Calculations on a surface Ge atom (bonded to 3 Ge, and to C of the adsorbate; 0.5 Å below the adsorbate-free surface's top heavy atom) beside intact adsorbed hexafluoroacetylacetone (enol) on clean Ge(100)-p(2×2) with buckled dimers (at a coverage of 0.78/nm²) with r2SCAN on r2SCAN+rVV10 geometries yield a ground-state partial charge on Ge from Bader analysis of 0.30 e and a final-state Bader charge of Ge, including the core-hole charge of -0.02 e.